Simulation summary

SCAN predicts that Ir₃Ru₂Si₁₀ (I4/mmm, #139) has a density of states within about 0.4 eV of the Fermi energy of 0.433 states/eV per atom.
PBE predicts that HfN₃TiZr (C2/m, #12) (-0.5% biaxial strain in the (001) plane) has a density of states within about 0.4 eV of the Fermi energy of 0.316 states/eV per atom.
LDA gives NbReSe₈W₂ (P3m1, #156) (+4.5% shear strain between [11-20] and [1-100]) a density of states within about 0.4 eV of the Fermi energy of 0.393 states/eV per atom and a largest atomic spin magnetic moment of 0.001 μB.
optB88-vdW gives HfTeSe (P-3m1) (+1.5% shear strain between [1-100] and [11-20]) a density of states within about 0.4 eV of the Fermi energy of 0.172 states/eV per atom, an energy difference ΔE with respect to the unstrained lattice of 0.769 meV/atom and a shear stress component of 0.575 GPa.
PBEsol predicts that O₄RuTa (P2₁/c, #14) (+3.6% uniaxial strain along [001], other dimensions held) (remark: doubtful) has a density of states within about 0.4 eV of the Fermi energy of 0.519 states/eV per atom, a spin polarization near the Fermi level of -44.16 % and an energy difference ΔE with respect to the unstrained lattice of 15.96 meV/atom.
PBEsol predicts that Al₂C₄Mo₃Ti₃ (P3m1, #156) (+1% biaxial strain in the (10-10) plane) has a density of states within about 0.4 eV of the Fermi energy of 0.446 states/eV per atom.
r2SCAN gives Ta3AlC2 (P63/mmc) (+2% uniaxial strain along [0001], other dimensions held) a density of states within about 0.4 eV of the Fermi energy of 0.172 states/eV per atom, an energy difference ΔE with respect to the unstrained lattice of 6.197 meV/atom and a tension-positive uniaxial stress of 7.545 GPa.
PBEsol predicts that ordered Ni₂Ge₀.₅Si₀.₅ (Pmn2₁, #31) (+1% uniaxial strain along [010]) has a density of states within about 0.4 eV of the Fermi energy of 0.430 states/eV per atom, an energy difference ΔE with respect to the unstrained lattice of 0.465 meV/atom and a tension-positive uniaxial stress of 1.090 GPa.
LDA gives Li2AgBi (P4/mmm) (P4/mmm order with 67% unlike pairs) (remark: doubtful) a density of states within about 0.4 eV of the Fermi energy of 0.296 states/eV per atom and an E − E(Fm3̄m ordering) of 35.62 meV/atom.
LDA predicts that ZrWSn2Se4S4 (C2/m) (+1.5% biaxial strain in the (100) plane, other dimensions held) (remark: doubtful: the average over energy may be far from the value at the Fermi level itself, and can even change the other way) has a density of states within about 0.4 eV of the Fermi energy of 0.438 states/eV per atom.
BLYP gives AlCCrTi (P3m1, #156) a density of states within about 0.4 eV of the Fermi energy of 0.636 states/eV per atom.
SCAN predicts that CoMnS (F4̄3m, #216) has a density of states within about 0.4 eV of the Fermi energy of 0.590 states/eV per atom, a spin polarization near the Fermi level of 99.50 % and a largest atomic spin magnetic moment of 3.628 μB.
PBE predicts that C₂TaTiVW (Pm, #6) (+1.5% uniaxial strain along [100]) has a density of states within about 0.4 eV of the Fermi energy of 0.491 states/eV per atom, an energy difference ΔE with respect to the unstrained lattice of 3.049 meV/atom and a tension-positive uniaxial stress of 5.430 GPa.
PBEsol gives tungsten dioxide (P2₁/c, #14) a density of states within about 0.4 eV of the Fermi energy of 0.218 states/eV per atom.
r2SCAN predicts that Co₂S₆Ta₉ (P6̄2m, #189) (+1.5% biaxial strain in the (0001) plane) has a density of states within about 0.4 eV of the Fermi energy of 0.462 states/eV per atom.
revPBE predicts that C₂Hf₃Mo₃N₄ (P3m1, #156) has a density of states within about 0.4 eV of the Fermi energy of 0.400 states/eV per atom.
PBE gives AgCu2Al (Imm2) (-2.4% uniaxial strain along [001]) a density of states within about 0.4 eV of the Fermi energy of 0.287 states/eV per atom.
vdW-DF-cx gives ZrTi6N7 (C2/m) (+0.8% biaxial strain in the (001) plane) a density of states within about 0.4 eV of the Fermi energy of 0.425 states/eV per atom.
PBEsol gives Co₅Ir₅Ru₂ (P3m1, #156) (remark: doubtful) a density of states within about 0.4 eV of the Fermi energy of 1.179 states/eV per atom.
PBE gives PPb₃Sb (P2, #3) (Pmm2 order) a density of states within about 0.4 eV of the Fermi energy of 0.357 states/eV per atom.
PBEsol predicts that AgIn (R-3m) has a density of states within about 0.4 eV of the Fermi energy of 0.354 states/eV per atom.
r2SCAN predicts that MoO₅Re (Cc, #9) (at 8 GPa) (remark: doubtful: the average over energy may be far from the value at the Fermi level itself, and can even change the other way) has a density of states within about 0.4 eV of the Fermi energy of 0.361 states/eV per atom.
LDA gives CoNi2Si6 (I4/mmm) a density of states within about 0.4 eV of the Fermi energy of 0.160 states/eV per atom.
AM05 predicts that MnCoNi2 (Pmmm) (+1% uniaxial strain along [001], other dimensions held) has a density of states within about 0.4 eV of the Fermi energy of 1.289 states/eV per atom and a largest atomic spin magnetic moment of 2.870 μB.
WC predicts that Ta5Pt3Si8 (Pm) (+1.5% biaxial strain in the (001) plane) has a density of states within about 0.4 eV of the Fermi energy of 0.423 states/eV per atom.
WC predicts that ordered MoS₀.₈Se₁.₂ (P3̄m1, #164) has a density of states within about 0.4 eV of the Fermi energy of 0.433 states/eV per atom.
PBEsol predicts that tin (P4/nmm, #129) (-2% uniaxial strain along [001]) has a density of states within about 0.4 eV of the Fermi energy of 0.569 states/eV per atom, a highest phonon frequency at q = 0 for the cell used in the calculation of 127.2 cm^-1, an energy difference ΔE with respect to the unstrained lattice of 15.41 meV/atom and a tension-positive uniaxial stress of 1.681 GPa.
r2SCAN+rVV10 gives In4Al2N5P (Cm) a density of states within about 0.4 eV of the Fermi energy of 0.054 states/eV per atom.
r2SCAN+D3(BJ) gives W2Sn2S7Se (Pm) a density of states within about 0.4 eV of the Fermi energy of 0.289 states/eV per atom.
PBEsol predicts that C₃Hf₈N₃ (C2/m, #12) (C2/m order with 33% unlike pairs) has a density of states within about 0.4 eV of the Fermi energy of 0.435 states/eV per atom.
PBEsol gives CoFe (P3̄m1, #164) (-0.5% biaxial strain in the (10-10) plane) (remark: doubtful) a density of states within about 0.4 eV of the Fermi energy of 1.333 states/eV per atom, a largest atomic spin magnetic moment of 1.398 μB, an energy difference ΔE with respect to the unstrained lattice of 0.909 meV/atom and a mean in-plane stress σ∥ (positive = tensile) of -2.351 GPa. In the lab, unstrained CoFe (Pm-3m) shows an ordered moment of 2.9 μB (for Fe, ordered alloy, neutron diffraction and magnetometer).
PBE predicts that NbO₈V₃ (Cm, #8) (no spin) has a density of states within about 0.4 eV of the Fermi energy of 0.397 states/eV per atom.